crystal, symmetry, system, functional, workfunction [eV]
Pd2Pt4Nb, -, "thin (110)-oriented layer, slab thickness of about 11 Å, indexed in the ordered cell, Pd atoms nearest the surface replaced with Zn", DFT-r2SCAN, 5.02
Zr4Sn2CN, P-3m1, "(11-20) surface, 5.0 Å film", DFT-PBEsol, 3.28